The reaction O-[C4H12NSi]* + Ru(EtCp)2 → O-Ru(EtCp)* + [C4H12NSi]EtCp (Ru(EtCp)2 = bis(ethylcyclopentadienyl)ruthenium) at a full inhibitor layer of bis(dimethylamino)dimethylsilane (bound by SiMe2(NMe2)2 + H* → SiC4H12N* + C2H7N; 2.0 per nm²) on β-Si3N4(0001) with 6.0 OH and 6.0 NH per nm² (1.50 nm² cell) was studied in optB88-vdW//r²SCAN+rVV10 (remark: not checked against measurements; from a constrained structure, not a true saddle; the slab has a lower form), where its transition-state level, with the zero of energy at the separated reactants equals 7.38 eV and its reaction barrier from the adsorbed state equals 8.18 eV. Within r²SCAN, an In atom (bonded to 4 O; 2.98 Å from the defect) at an O vacancy holding one H (charge -1; as H on metal; the missing O was bonded to 2 In and 2 Ga; nearest metals Ga at 1.8 Å, Ga at 2.3 Å, In at 2.5 Å, Zn at 3.4 Å and In at 3.5 Å) in amorphous InGaZnO4 quenched at 270 K/ps (remark: not checked against measurements; a learned potential made the glass; the structure isn't a minimum in HSE06; it may ionize in a larger cell; metals trap two of the electrons, and in HSE06 such forms are almost never as stable as charge +1; includes a lasting rearrangement of the glass; without the cell's charged background, about 0.2 eV higher per unit of positive charge; with the core hole its sign may differ) is found to have an initial-state ΔBE(In 1s) vs. the In mean in the defect-free film of -0.02 eV and an initial-state In 1s core-level binding energy shift relative to the same atom in the defect-free structure of -0.08 eV. Within r²SCAN ΔSCF on r²SCAN+rVV10 geometries, a Hf atom (bonded to 4 N, and to Ru of the surface) of intact adsorbed Hf(NMe2)4 on clean Ru(0001) (θ = 0.99 nm⁻²) (remark: its lab check passed, but had no case like this; its calibration, in a metal, may not carry over; less sure for a transition metal in a compound) is found to have an E_B(Hf 4f7/2) (E_F = 0, calibrated to one experimental line) of 15.11 eV. Within PBEsol (partly with r²SCAN force constants) + T-matrix and Boltzmann transport, P on Si's site in 3C-SiC (F-43m) (charge +1, no free-carrier scattering) (remark: the same calculation in r2SCAN missed its lab check on dopants that give free carriers; the defect's scattering is probably a little low) is found to have a critical defect density n_c for a 10% loss of lattice thermal conductivity (LTC) at 300 K of 2.2e+20 per cm³.